First-principles data

Mg-Sc-Ag compound Mg₂Sc₂Ag₃ [No. 166], (101̄1) surface plane, 8.1 Å thick by HSE12s → calculated band gap E_g 0.00 eV